Computed values

## CuIn3As2Se2 (P-4m2), neutral Cu-on-As antisite, 32-atom cell, from the pure elements
SG4 results
ΔEf: 2.45 eV